First-principles data

| crystal | symmetry | case | theory | remark | result |
|---|---|---|---|---|---|
| the aqueous equilibrium [CoF(H2O)5]⁺ + F⁻ ⇌ [CoF2(H2O)4] + H2O | - | - | ωB97M-V/SMD//B3LYP-D4 with 12 explicit outer waters | this method missed its lab check; the method's mean absolute error on like measurements is 1.8 log units | log10 of the binding constant at 25 °C -2.1; standard Gibbs energy of reaction at 25 °C 12.1 kJ/mol |
| aluminium | Fm$\bar{3}$m, no. 225 | decohesion at a (111) layer of selenium atoms substituting for aluminum, selenium sheet concentration 3.63/nm², equivalent to 1 in every 4 primitive planar cells, neutral supercell, split at an interlayer distance of 2.30 Å | PBEsol on rescaled r2SCAN geometries | the same calculation in r2SCAN missed its lab check | change in the relaxed work of separation per Se atom (its segregation energy from the crystal to the new surface, negative if it embrittles) -1.47 eV; relative change in the relaxed work of separation (from the pure crystal's) -43.1 % |
| bare a-InGaZnO$_4$ surface | - | C atom (bonded to 3 H and Si; C-Si 1.86 Å; one of 5 alike) of intact adsorbed SiMe3(NHSiMe3), surface coverage 0.86 nm⁻² | r2SCAN ΔSCF on r2SCAN+rVV10 geometries | its lab check passed, but had no case like this; one small patch, and a learned potential made the glass; a bond of the surface opens | core-level C 1s binding energy (from the vacuum level of the adsorbate-free surface, calibrated to one measured line) 289.95 eV |
| clean Ir(111) surface | - | Ru atom (bonded to H and 10 C) of intact adsorbed Ru(EtCp)2, surface coverage 0.98 nm⁻² | RPBE ΔSCF on r2SCAN+rVV10 geometries | not checked against measurements; partly dissociated, with a bond stretched by over 18%; at best metastable, as a reacted form is lower; less sure for a transition metal in a compound | core-level Ru 3d5/2 binding-energy shift (relative to Ru bonded to 10 C in gaseous Ru(EtCp)2, after adding the adsorbate-free surface's work function) 0.83 eV |
| Pca2_1 Hf$_{0.5}$Zr$_{0.5}$O$_2$ (011) slab in vacuum (8 cation layers) | - | polar axis c, Hf and Zr in alternate planes, in-plane lattice relaxed, with areas as cut, with 1 × (OH⁻ added on the positive face and H⁺ added on the negative face) per 37 Å² cell | HSE06 on r2SCAN+rVV10 geometries | not checked against measurements; rough, as the bare film leaves this phase | energy change from the bare film (per pair of charges put on the faces, taking up H2O, negative if favorable) 0.649 eV |
| β-trisilicon tetranitride | - | Fe$_{\mathrm{i}}$ center, q = +1, S = 3/2, n$_{def}$ = 1×10²⁰ cm⁻³, without phonon–carrier scattering, orientational average | PBEsol (partly with r2SCAN force constants) + T-matrix and Boltzmann transport | the same calculation in r2SCAN missed its lab check on dopants that give free carriers; the defect's scattering is probably a little low; leaves out scattering by the defect's spin or reorientation; this method makes the pure crystal's conductivity far too high | lattice thermal conductivity at 200 K 175 W/(m K); lattice thermal conductivity at 400 K 83.5 W/(m K); lattice thermal conductivity at 600 K 53.9 W/(m K) |
| PSG with a 1:8 P:Si atomic ratio (modeled as Si$_{32}$P$_4$O$_{74}$) | - | one triplet O2 molecule, deepest energy well in a single cell, centered 2.97 Å from the closest atom of the undisturbed matrix, with a closest O–O contact of 2.89 Å | PBE0-D3(BJ) on r2SCAN+rVV10 geometries | not checked against measurements; the glass is a bond-switching model; the search can miss sites where the gas takes an electron or reacts | solution energy (from the free gas, negative if bound) -0.18 eV |
| SiGe (F-43m) at a substitutional P doping level of 2.2×10²⁰ cm⁻³ (Si-site dopant fraction x = 0.926%) | - | ordered alloy, periodically repeated neutral dopants, lattice constants fixed at the undoped r2SCAN values, no SOC | LAK on r2SCAN geometries | not checked against measurements | dopant scattering potential for electrons (rms matrix element times cell volume, between states 0.38 Å⁻¹ apart and 0.00 eV from the band edge) 31 eV Å³ |
| Zn adatom on free-standing O-doped 1H-MoS$_2$ monolayer (one upper-face S replaced by O) | - | TS for passing through the sheet | r2SCAN+rVV10 | - | height above the sheet's mid-plane 0.65 Å; Bader charge of Zn 0.78 e; Hirshfeld moment of Zn 0.00 μB; net spin moment 0 μB; shortest Zn-O distance 1.84 Å; shortest Zn-S distance 2.25 Å |
| surface reaction Al(CH$_3$)$_2$F_ads → Al(CH$_3$)$_2$_ads + F_ads on single-crystal Mo(111) | - | - | rev-vdW-DF2 | - | Al-F distance in the transition state (breaking bond) 3.86 Å; magnitude of the transition state's imaginary frequency (rigid slab) 94 cm-1; net Bader charge on the adsorbate in the transition state -0.53 e; zero-point correction to the forward barrier -0.02 eV |
| polar Pca2₁ phase of HfO$_2$ with 6.25 cat.% Sc and compensating vacancies on 1.56% of O sites | - | ε$_{biax}$ = +3%, (111) film, one Hf$_{30}$Sc$_2$O$_{63}$ SQS, monodomain, axes: 1 long, 3 along P (P = 0 in fluorite) | r2SCAN+rVV10 | functionals disagree widely | clamped-ion piezoelectric constant e33 0.54 C/m²; internal-strain part of the piezoelectric constant e33 -2.40 C/m² |
| chlorine–rhenium neutral-atom pair in isolation | - | lowest electronic state found, unrestricted calculation | scalar-relativistic Hartree-Fock | unlike r2SCAN's | net number of unpaired spins (1.1 Å apart) 2; net number of unpaired spins (1.3 Å apart) 2; net number of unpaired spins (1.4 Å apart) 4; net number of unpaired spins (2 Å apart) 6 |